Simulation summary

formula & space group & case & experimental value & functional & result \\
\hline
AcCu₅ & Cmcm, #63 & - & - & DFT-r2SCAN & density 9.10 g/cm³; energy above competing phases 44 meV/atom; cohesive energy 3.90 eV/atom; states at Fermi level 0.44 per eV per atom \\
Ga₂Al₂SeS₅ & P2/m, #10 & - & - & optB86b-vdW & density 3.48 g/cm³; energy above competing phases 30 meV/atom \\
Rb₃LaF₆ & P2₁/c, #14 & - & - & DFT-r2SCAN & density 3.80 g/cm³; energy above competing phases 44 meV/atom; cohesive energy 4.65 eV/atom \\
Na₂LiLaV₂O₈ & P-3m1, #164 & - & - & DFT-r2SCAN & density 3.95 g/cm³; cohesive energy 5.58 eV/atom \\
Li₂EuSiS₄ & I-42m, #121 & - & - & DFT-r2SCAN & density 3.34 g/cm³; energy above competing phases -24 meV/atom; cohesive energy 4.28 eV/atom \\
Li₂GeF₆ & P-31m, #162 & - & - & r²SCAN+rVV10 & density 3.91 g/cm³; energy above competing phases 12 meV/atom; cohesive energy 4.40 eV/atom \\
Ti2Ir & I4/mmm & - & - & DFT-PBE & density 10.32 g/cm³; cohesive energy 6.68 eV/atom; states at Fermi level 0.42 per eV per atom \\
La₃Th₂C₃ & R-3m, #166 & - & - & r²SCAN+rVV10 & density 7.61 g/cm³; cohesive energy 6.33 eV/atom; states at Fermi level 0.55 per eV per atom \\
LiInCO4 & Pnma & - & - & DFT-PBEsol & density 4.85 g/cm³ \\
SmPdAs & P6₃mc, #186 & - & - & DFT-r2SCAN & density 8.83 g/cm³; energy above competing phases -16 meV/atom; states at Fermi level 0.21 per eV per atom \\
ThGeS & P4/nmm, #129 & - & density 8.4 g/cm³ (tetragonal, powder, X-ray density) & DFT-r2SCAN & density 8.24 g/cm³; energy above competing phases 14 meV/atom; cohesive energy 5.83 eV/atom; states at Fermi level 0.25 per eV per atom \\
Gd₃YO₆ & R-3, #148 & - & - & DFT-r2SCAN & density 7.00 g/cm³; energy above competing phases 15 meV/atom; cohesive energy 7.07 eV/atom \\
C40 TaSi₂ & P6₂22, #180 & - & density 9.1 g/cm³ (ceramic, 298 K) & DFT-r2SCAN & density 9.11 g/cm³; energy above competing phases -104 meV/atom; cohesive energy 6.22 eV/atom; states at Fermi level 0.31 per eV per atom \\
Th₂N₂Se & P-3m1, #164 & - & density 9.43 g/cm³ (Ce2O2S type, X-ray density, X-ray diffraction) & DFT-r2SCAN & density 9.32 g/cm³; energy above competing phases -305 meV/atom; cohesive energy 7.00 eV/atom \\
rhombohedral CaUO₄ & - & - & density 7.45 g/cm³ & r²SCAN+rVV10 & density 7.52 g/cm³; energy above competing phases -144 meV/atom; cohesive energy 6.79 eV/atom \\
Y₂Os & I4/mcm, #140 & - & - & DFT-PBE & density 8.29 g/cm³; energy above competing phases 44 meV/atom; cohesive energy 5.80 eV/atom; states at Fermi level 0.73 per eV per atom \\
NdNiSi & I4₁md, #109 & - & - & DFT-r2SCAN & density 6.58 g/cm³; states at Fermi level 0.76 per eV per atom \\
Bi2Pd2Pt7Te6 & R3m & - & - & r²SCAN+rVV10 & density 12.03 g/cm³; energy above competing phases 27 meV/atom; cohesive energy 4.54 eV/atom; states at Fermi level 0.37 per eV per atom \\
Pb₈Zn₃F₂₂ & P-1, #2 & - & - & DFT-r2SCAN & density 7.81 g/cm³; energy above competing phases 3 meV/atom; cohesive energy 3.97 eV/atom \\
ErYIr2 & Fm-3m & - & - & DFT-r2SCAN & density 13.59 g/cm³; energy above competing phases 1 meV/atom; states at Fermi level 0.23 per eV per atom \\
ZrCu₂Cd & Fm-3m, #225 & - & - & DFT-PBE & density 8.35 g/cm³; energy above competing phases -13 meV/atom; cohesive energy 3.67 eV/atom; states at Fermi level 0.37 per eV per atom \\
La₆Ni₈H & C2, #5 & nonmagnetic calculation & - & DFT-r2SCAN & density 7.09 g/cm³; cohesive energy 4.49 eV/atom; states at Fermi level 0.859 per eV per atom \\
Na₃YBr₆ & C2/m, #12 & - & - & r²SCAN+rVV10 & density 3.58 g/cm³; energy above competing phases 16 meV/atom; cohesive energy 3.58 eV/atom \\
Ca₂AcCu₂Si₂ & C2/m, #12 & - & - & DFT-r2SCAN & density 4.85 g/cm³; cohesive energy 4.00 eV/atom; states at Fermi level 0.509 per eV per atom \\
Nb₅Si₃ & I4/mcm, #140 & - & density 7.16 g/cm³ & DFT-r2SCAN & density 7.07 g/cm³; energy above competing phases -61 meV/atom; cohesive energy 6.51 eV/atom; states at Fermi level 0.37 per eV per atom \\
BiSbS3 & Pnma & - & - & r²SCAN+rVV10 & density 5.72 g/cm³; energy above competing phases 2 meV/atom; cohesive energy 3.30 eV/atom \\
Gd₃Pt₄ & R-3, #148 & - & - & DFT-r2SCAN & density 14.15 g/cm³; energy above competing phases 6 meV/atom; cohesive energy 6.20 eV/atom; states at Fermi level 0.36 per eV per atom \\
Li₃TcO₅ & Pc, #7 & - & - & r²SCAN+rVV10 & density 3.58 g/cm³; energy above competing phases 61 meV/atom; cohesive energy 4.75 eV/atom \\
BaLaBrF₄ & R3m, #160 & - & - & r²SCAN+D3 & density 5.37 g/cm³; energy above competing phases 78 meV/atom \\
Ni₁₁Bi₃As₁₀ & R-3m, #166 & - & - & DFT-r2SCAN & density 8.61 g/cm³; energy above competing phases 36 meV/atom; cohesive energy 3.84 eV/atom; states at Fermi level 0.45 per eV per atom \\
TbNiSi3 & Cmmm & - & - & DFT-r2SCAN & density 6.16 g/cm³; energy above competing phases -11 meV/atom; states at Fermi level 0.24 per eV per atom \\
rock-salt CeN & - & - & density 8.09 g/cm³ (cubic, theoretical density), cohesive energy 293 kcal/mol (six-coordinate structure) & DFT-PBE & density 7.93 g/cm³; energy above competing phases -288 meV/atom; cohesive energy 6.29 eV/atom; states at Fermi level 1.24 per eV per atom \\